Calculated properties

When the (001) surface of Pd8CuGe2 [Immm] (5.7 Å film) is calculated with SOGGA (remark: doubtful: it includes the strain energy of another functional's geometry), the surface energy per unit area is 1.83 J m⁻².